crystal & case & theory & remark & result \\
\hline
(0001)-oriented α-Al$_{2}$O$_{3}$ with its surface hydroxylated to 15.3 bridging OH per nm² & C atom (in C5CrO5; bonded to O and Cr; one of 5 alike) of the adsorbed product of the step Cr(CO)6 → Cr(CO)5* + CO, at a coverage of 0.73/nm² & PBEsol ΔSCF on r2SCAN+rVV10 geometries & not checked against measurements; the product may have lower forms; less sure, as electrons probably drifted into a level that the hole pulls down & core-level C 1s binding-energy shift (relative to C bonded to O and Cr in gaseous Cr(CO)6) -2.17 eV \\
bare, unpassivated ($\bar{1}$11) surface of the monoclinic polymorph of HfO$_{2}$ & C atom (in C4H12NSi; bonded to 3 H and C; one of 2 alike) of the adsorbed product of the step SiH2(NEt2)2 → SiH2(NEt2)* + NEt2*, at a coverage of 0.76/nm² & HSE06 ΔSCF on r2SCAN+rVV10 geometries & not checked against measurements; the product may have lower forms & core-level C 1s binding-energy shift (relative to C bonded to 3 H and C in gaseous SiH2(NEt2)2) 0.03 eV \\